Computed values

## a 3-atom Mg cluster on hydroxylated monoclinic HfO2(-111), with 2.3 terminal OH and 2.3 bridging OH per nm², lowest form found, unreacted with the surface
DFT (PBEsol) results
remark: the same calculation in r2SCAN+rVV10 missed its lab check
binding energy per atom against isolated adatoms (positive if bound): 0.30 eV
energy per atom relative to the bulk metal: 0.76 eV
binding energy per atom against free atoms (positive if bound): 0.95 eV